Compound; Space group; Case; Theory; Remark; Result
Y substituting for Ta in amorphous TaB2; -; mean across local environments, one per site; r2SCAN meta-GGA; "not checked against measurements; a learned potential made the glass; sites were chosen for an easy hop of the host's atom"; "binding energy with an adjacent tantalum vacancy, positive when binding is favorable 0.34 eV; jump barrier into an adjacent tantalum vacancy 1.28 eV; difference in vacancy-mediated diffusion activation energy from Ta self-diffusion, taken as barrier difference less vacancy binding energy -0.96 eV"
the reaction MoO2Br2* → MoOBr2* + O* on Mo(321) precovered with 10.8 H per nm²; -; 1.11 nm² cell; harmonic transition-state theory on r2SCAN+rVV10//rev-vdW-DF2; "the same calculation in rev-vdW-DF2 missed its lab check on clean surfaces' barriers; may be too fast, as any rise to the separated fragments isn't counted; further bonds break past the saddle"; log10 γ (reaction probability per gas-phase collision with the surface, no blocking by the layer, 300 °C) 0.0
zinc-blende aluminium phosphide; -; Cr-on-Al substitution, 1 × 10^20 defects per cm^3, each with charge +1 and 2 unpaired electrons, no phonon scattering by free carriers; PBEsol (partly with r2SCAN force constants) + T-matrix and Boltzmann transport; "the same calculation in r2SCAN missed its lab check on dopants that give free carriers; the defect's scattering is probably a little low; leaves out scattering by the defect's spin or reorientation"; "average phonon-defect scattering rate at 1 THz due to force-constant changes only 0.089 ns⁻¹; average phonon-defect scattering rate at 1.5 THz due to force-constant changes only 0.52 ns⁻¹; average phonon-defect scattering rate at 2 THz due to force-constant changes only 1.9 ns⁻¹; average phonon-defect scattering rate at 3 THz due to force-constant changes only 13 ns⁻¹; average phonon-defect scattering rate at 4 THz due to force-constant changes only 35 ns⁻¹; average phonon-defect scattering rate at 6 THz due to force-constant changes only 47 ns⁻¹"
the reaction SiH3N(CH3)2* → N(CH3)2* + SiH3* on Si-terminated Mo3Si(110) precovered with 17.7 Mo per nm²; -; 1.35 nm² cell; harmonic transition-state theory on rev-vdW-DF2; "this method missed its lab check on clean surfaces' barriers; may be too fast, as any rise to the separated fragments isn't counted; further bonds break past the saddle"; common logarithm of the reaction probability per molecule striking the surface from the gas at 300 °C 0.0
zircon-type hafnium orthosilicate; -; Si-vacancy pair (Si_Hf–V_O), charge +2, atom: Hf with 7 O at 2.01 to 2.43 Å, 2.2 Å from the defect; r2SCAN ΔSCF; "such values missed their lab check, which had only other elements; the frozen core may make Hf's shifts 10 to 20% too large"; "EB(Hf 4f) − EB(Hf 4f, perfect crystal) 0.91 eV; initial-state Hf 4f binding-energy shift with respect to the pristine crystal 0.90 eV; core-hole screening component of the hafnium 4f XPS chemical shift vs. the defect-free crystal 0.01 eV"
an adatom of Cl on free-standing monolayer ZrNCl (β); -; -; rev-vdW-DF2; not checked against measurements; formation energy of the neutral defect relative to gas-phase Cl2 1.05 eV
α-quartz silicon dioxide; P3221; C-Cu pair (C_O–Cu_i), charge +2, spin 1/2, about C1 symmetry, nucleus: Si with 3 O at 1.59 to 1.60 Å and 1 C at 1.85 Å, 1.85 Å from the atom with the most spin; HSE06 hybrid DFT; "may be spin-contaminated; the isotropic part lacks core polarization"; "²⁹Si isotropic hf coupling (Axx + Ayy + Azz)/3 34.2 MHz; anisotropic ²⁹Si hyperfine constant b (A∥ = a + 2b) -2.50 MHz"
bare monoclinic HfO2(-111); -; "Cl atom (in Cl3Si; bonded to Si, and to Hf of the surface; Cl-Si 2.15 Å, Cl-surface Hf 2.93 Å) of the adsorbed product of the step SiCl3* → SiCl2* + Cl* (earlier: Si2Cl6 dissociates at its bond to SiCl3; SiCl3 = trichlorosilyl), coverage 0.76 per nm²"; r2SCAN+rVV10; the product may have lower forms; height above the topmost non-hydrogen atom of the adsorbate-free surface 2.0 Å
α-Al2O3; R-3c; Ge on Al's site next to Ge on Al's site, in its lowest form at each charge; DD-r2SCAN; "the pair may not be bound; not checked against measurements"; "relaxation volume in charge state -2 with the Fermi level at the valence band maximum 24.4 Å3; relaxation volume of the defect with charge -2, electron chemical potential at the CBM 8.3 Å3; dΔE_f/dε for (001) in-plane biaxial strain (positive in tension), q = -2, εF = 0 at the VBM -1046 meV/%; minimum ∂E_form/∂ε over orientations, uniaxial tension along [100] with lateral relaxation, charge state -2, Fermi level at Ev -397 meV/%; upper limit over orientations of the formation energy vs. tensile strain slope, uniaxial stress along [100], charge -2, Fermi energy at the valence band edge -354 meV/%"
polar Pca2₁ phase of Hf0.5Zr0.5O2 with 12.5 cat.% La and compensating vacancies on 3.12% of O sites; -; (001)-oriented film at 0% epitaxial strain, biaxial, one Hf14Zr14La4O62 special quasirandom structure, uniform switching through the Pbcm phase, oxygen ions passing through the cation planes; r2SCAN+rVV10; includes an atom's hop to another site; "volume per cation at the transition state 34.61 Å3; theoretical energy band gap (at the transition state) 3.38 eV"
N out-diffusion at the Si-terminated hex-MoSi2(10-11) surface; -; initial state: most stable site 2.15–4.3 Å deep, final state: most stable subsurface site down to 2.15 Å, moving atom: the most weakly adsorbed of 7 N per cell (9.8 nm⁻²), others remain adsorbed; rev-vdW-DF2; "not checked against measurements; the layer reconstructs the surface, and other reconstructions may be lower; a whole plane shifted sideways, so it may depend on the slab's size; not the effective barrier, as the route passes a lower minimum that would trap the atom"; ETS − EIS without zero-point energy 0.21 eV
SiMe4 adsorbed on bare β-Si3N4(0001); -; coverage 0.67 per nm², reacted: split into SiC4H9 (on Si) and 3 × H (on N), 3 C-H bonds opened; ωB97M-V//r2SCAN+rVV10; "not checked against measurements; the surface is metastable, as it has a lower form; other products may be lower"; reaction energy for chemisorption from the gas, with reaction at the surface (negative = exothermic) -7.97 eV
amorphous 5:1:6 indium-gallium-zinc oxide; -; O atom (bonded to 2 In and 1 Ga at 1.84 to 2.21 Å), defect-free quenched configuration #7; LAK on r2SCAN geometries; "such values missed their lab check; a learned potential made the glass"; ¹⁷O NMR quadrupolar coupling parameter C_Q -5.20 MHz
an extra Rh atom in amorphous SiO2 with one OH group to six Si; -; charge +2, Fermi level at mid-gap, mean over cells' lowest sites; r2SCAN meta-GGA; "not checked against measurements; the glass is a bond-switching model"; "solution energy with bulk rhodium as the reference state 5.33 eV; formation energy with μ_Rh set to the energy of an isolated Rh atom -0.08 eV"
precursor complex in the gas-phase ligand metathesis of VCl4 with AlH(CH3)2 giving VHCl3 and Al(CH3)2Cl; -; calculated as a doublet; ωB97X-D3(BJ); -; "length of the V–Cl bond that is cleaved in the reaction 2.16 Å; Mayer bond order of the reaction's scissile V–Cl bond 1.02; length of the Al–H bond that is cleaved in the reaction 1.60 Å; Mayer bond order of the reaction's scissile Al–H bond 0.94; vanadium–hydrogen distance for the bond that the reaction forms 3.94 Å; MBO(V–H) for the bond formed during the reaction 0.00"
amorphous 1:3:2 indium-gallium-zinc oxide; -; O atom (bonded to 2 Ga and 1 Zn at 1.84 to 2.00 Å), defect-free quenched configuration #6; r2SCAN with semicore states; "such values missed their lab check; a learned potential made the glass"; ¹⁷O NMR quadrupolar coupling parameter C_Q 4.86 MHz
molybdenum monocarbide; P-6m2; Pd-on-C substitution, element-rich limits at μi = μi(pure element) or where a vacancy formation energy reaches zero, other compounds neglected; r2SCAN meta-GGA; not checked against measurements; "heat of solution of bulk palladium at the Mo-rich limit 6.47 eV; heat of solution of bulk palladium at the C-rich limit 6.90 eV"
zinc-blende GaP; F-43m; Cd on Ga's site next to a vacancy of Ga, in its lowest form at each charge; HSE06 hybrid DFT; not checked against measurements; "relaxation volume in charge state -2 with the Fermi level at the valence band maximum -11.6 Å3; relaxation volume of the defect with charge -2, electron chemical potential at the CBM -5.1 Å3; minimum dE_f/dε over defect orientations for biaxial tensile strain in the (001) plane, q = -2, EF at the VBM 8 meV/%; biaxial strain coefficient of the defect formation energy ((001) plane, tensile positive), highest value over all orientations, charge state -2, Fermi energy at the valence-band edge 200 meV/%; minimum ∂E_form/∂ε over orientations, uniaxial tension along [110] with lateral relaxation, charge state -2, Fermi level at Ev -23 meV/%; upper limit over orientations of the formation energy vs. tensile strain slope, uniaxial stress along [110], charge -2, Fermi energy at the valence band edge 218 meV/%"
the aqueous cleavage of the Si-N bond of Si(NHSiH3)2(OH)-NHSiH3 (a cluster model of silicon nitride) by water (helped by acetic acid); -; 3 further explicit waters, etchant at 1 mol/L, associative path; r2SCAN-D4/SMD//B3LYP-D4; "this method missed its lab check; in ωB97M-V/SMD it lies below a neighboring minimum, so is no barrier from that side"; ΔG‡(TS2) with respect to the separated reactants for Si–N bond scission at 25 °C 23.4 kJ/mol
surface dissociation step CH3CH2CHC* + * → CH3CHCHC* + H* on Al/Ru-terminated RuAl(110); -; -; harmonic transition-state theory on r2SCAN+rVV10//rev-vdW-DF2; "the same calculation in rev-vdW-DF2 missed its lab check on barriers; the slab's lower magnetic state isn't used"; "base-10 logarithm of the forward reaction rate constant in s⁻¹ at 200 °C 7.2; base-10 logarithm of the forward reaction rate constant in s⁻¹ at 300 °C 8.0; base-10 logarithm of the forward reaction rate constant in s⁻¹ at 400 °C 8.7; log10 of the backward rate constant in site⁻¹ s⁻¹ at 300 °C and unit coverages 3.5"
gas-phase dissociative ionization e⁻ + Cu(NMe2) → Cu + NMe2⁺ (rearranged) + 2 e⁻; -; -; B2GP-PLYP-D3(BJ)//ωB97X-D3(BJ); not checked against measurements; thermodynamic threshold (T = 0 K) 7.66 eV
H interstitial near the m-ZrO2(001)/a-SiO2 interface; -; d = 0.7 Å from interface 1 into the a-SiO2, q = +1: bonded to 1 O, q = -1: bonded to 1 Si, Fermi level at the valence-band maximum of monoclinic ZrO2, relative to H2 molecules; HISS; "one site in one model; not checked against measurements"; "formation energy of the defect with charge q = 0 2.39 eV; formation energy of the defect with charge q = -1 5.24 eV"
β-ZrF4 (-111) facet; -; ligand transfer F* + SOCl2 → Cl* + SOFCl, which hands Cl to a top Zr atom (originally bonded to 6 F), cell area 1.80 nm²; RPBE//r2SCAN+rVV10; not checked against measurements; "adsorption energy of the reactant in the initial state, negative when bound 0.48 eV; energy of reaction between the separated reactants and the separated products 0.73 eV; reaction energy from the separated reactants to the adsorbed products, before desorption 1.57 eV; energy of reaction from isolated reactants to desorbed products, with the surface in its most stable structure found 0.37 eV"
Ni at the Σ3 (112)[1-10] symmetric tilt grain boundary in fcc Al; -; 1.28 solute atoms per nm²; RPBE; the same calculation in r2SCAN missed its lab check; minimum segregation energy over all sites, relative to the most stable bulk Al site (negative if bound) -0.56 eV
protolysis reaction Ga(CH3)3(g) + (CH3)2NNH2(g) → Ga(CH3N(CH3)NH)(CH3)2(g) + CH4(g); -; -; ωB97X-D3(BJ); -; "ΔrS(298 K, 1 bar) -36.7 J/(mol K); zero-point energy correction to the reaction enthalpy -2.4 kJ/mol"
beta-Ga2O3; C2/m; C on O's site next to N on O's site, charge +1, at a 3-fold site of O, C1 symmetry; RPBE at r2SCAN's lattice; -; bond length r(C–N) in the defect centre 1.306 Å
gaseous SiH(OEt)3; -; name: triethoxysilane; binary-encounter-Bethe (BEB) theory on Hartree-Fock orbitals with an ωB97M-V threshold; not checked against measurements; "electron-impact ionization rate constant (Maxwellian EEDF, Te = 2 eV) 2.3e-16 m³/s; electron-impact ionization rate constant (Maxwellian EEDF, Te = 3 eV) 2.5e-15 m³/s"
amorphous 3:2:1 indium-gallium-zinc oxide; -; "O atom (bonded to 2 In and 1 Ga; 2.94 Å from the defect) at an O vacancy with one H 3.5 Å away (charge -1; as H on metal; the missing O was bonded to 1 Ga and 3 Zn; the metals nearest to the vacant site are Zn at 1.5 Å, Ga at 1.7 Å, Zn at 2.0 Å, In at 3.3 Å and Ga at 3.5 Å)"; r2SCAN meta-GGA; "such values missed their lab check; a learned potential made the glass; metals trap two of the electrons, and in HSE06 such forms are almost never as stable as charge +1"; "¹⁷O NMR quadrupolar coupling parameter C_Q 5.54 MHz; quadrupolar asymmetry parameter ηQ 0.44"
metathesis reaction Ta(CH3)3Cl2 + Zn(C2H5)2 → Ta(C2H5)(CH3)3Cl + Zn(C2H5)Cl in the gas phase; -; -; ωB97X-D3(BJ); -; "Ta–Cl interatomic distance for the bond that reacts in the first reactant 2.33 Å; Mayer bond order in reactant 1 of the Ta–Cl bond involved in the reaction 1.11; Hirshfeld charge of Ta in the first reactant 0.68 e; length of the reacting Zn–C bond in the second reactant 1.96 Å; second-reactant Mayer bond order for the Zn–C bond that undergoes reaction 0.97; Hirshfeld charge on Zn in the second reactant 0.48 e"
amorphous 1:3:6 indium-gallium-zinc oxide; -; "O atom (bonded to 2 Ga and 2 Zn; to 1 Ga and 2 Zn without the defect; 3.23 Å from the defect) at an O vacancy (charge 0; the missing O was bonded to 1 Ga and 2 Zn; nearest metals Zn at 1.3 Å, Ga at 1.6 Å, Ga at 2.8 Å, Zn at 2.9 Å and Zn at 3.4 Å)"; r2SCAN meta-GGA; "such values missed their lab check; a learned potential made the glass"; "¹⁷O NMR quadrupolar coupling parameter C_Q 2.64 MHz; quadrupolar asymmetry parameter ηQ 0.88"
the gas-phase ligand exchange Ru(EtCp)(dmpd) + AlCl3 → Ru(EtCp)Cl + Al(dmpd)Cl2; -; dmpd: 2,4-dimethylpentadienyl; PBE0-D3(BJ)//ωB97X-D3(BJ); not checked against measurements; H(products) − H(reactants) at 298 K 161.4 kJ/mol
rock-salt magnesia; -; Tc-on-Mg substitution, charge +1, spin 1, about D4h symmetry, nucleus: O with 6 Mg at 2.07 to 2.12 Å, 4.69 Å from the atom with the most spin, mean of 16 alike; r2SCAN on HSE06 geometries; -; "¹⁷O nuclear quadrupole coupling e²Qq/h -0.10 MHz; net unpaired spin inside the atomic Voronoi polyhedron 0.001 electrons"